Computed values

formula & theory & remark & result \\
\hline
Pn-3m Ag2O(110) on Fd-3m Si(110) & r²SCAN+rVV10 & - & work of separation 3.14 J/m²; shortest distance across 1.65 Å; interface dipole -0.572 eV \\
Pca21 HfO2(100) on Fm-3m ScN(100) & r²SCAN+rVV10 & - & work of separation 1.89 J/m²; shortest distance across 2.04 Å; interface dipole 1.90 eV \\
Pm-3m KZnF$_3$(110) deposited on Fm-3m CeO$_2$(110) & r²SCAN+rVV10 & - & work of separation 0.890 J/m²; shortest distance across 2.41 Å; interface dipole 1.88 eV \\
Fm-3m TaN(100) deposited on R-3m LaCuO$_2$(01-12) & r²SCAN+rVV10 & this method failed a lab check: work of separation & work of separation 1.37 J/m² \\
Pnnm FeSe$_2$(010) deposited on Ia-3 Sc$_2$O$_3$(110) & r²SCAN+rVV10 & - & work of separation 1.08 J/m²; shortest distance across 2.11 Å; interface dipole 1.66 eV \\
F-43m VFeSb(110) on P4mm PbTiO3(100) & r²SCAN+rVV10 & - & work of separation 1.63 J/m²; shortest distance across 1.95 Å; interface dipole 0.497 eV \\
Fm-3m KH(110) on P63/mmc Mg3BN3(10-10) & r²SCAN+rVV10 & - & work of separation 0.904 J/m²; shortest distance across 1.83 Å; interface dipole -1.49 eV \\
Pnma IrSi(101) on P6/mmm BaAg5(10-10) & r²SCAN+rVV10 & - & work of separation 1.92 J/m²; shortest distance across 2.52 Å; contact potential 2.42 eV \\
R-3m HgIn(11-20) on Cmce KO(010) & r²SCAN+rVV10 & this method failed a lab check: work of separation & work of separation 0.609 J/m² \\
P6$_3$mc InN(11-20) deposited on I-42d CuInS$_2$(101) & r²SCAN+rVV10 & - & work of separation 1.06 J/m²; shortest distance across 2.15 Å; interface dipole -0.565 eV \\
Pm-3m YZn(110) deposited on Pnma SrCO$_3$(001), lattice match 4 & r²SCAN+rVV10 & this method failed a lab check: work of separation & work of separation 0.953 J/m² \\
I4$_1$/amd Sn(100) deposited on Fm-3m Al(111) & r²SCAN+rVV10 & - & work of separation 1.24 J/m²; shortest distance across 2.85 Å; contact potential 0.0894 eV \\
Im-3m Li(100) deposited on Pm-3m TbZn(100), lattice match 3 & r²SCAN+rVV10 & - & work of separation 1.93 J/m²; shortest distance across 2.84 Å; contact potential -1.33 eV \\
P6$_3$/mmc Zr(10-10) deposited on P6$_3$/m Ti$_3$Se$_4$(10-10) & r²SCAN+rVV10 & - & work of separation 2.34 J/m²; shortest distance across 2.65 Å; contact potential -0.542 eV \\
P4$_2$/mnm V$_8$N(100) deposited on Fm-3m GeTe(100) & r²SCAN+rVV10 & this method failed a lab check: work of separation & work of separation 3.44 J/m² \\
P4/mbm Nb$_3$Si$_2$(100) deposited on Fm-3m TiC(100) & r²SCAN+rVV10 & - & work of separation 3.22 J/m²; shortest distance across 1.92 Å; contact potential -0.208 eV \\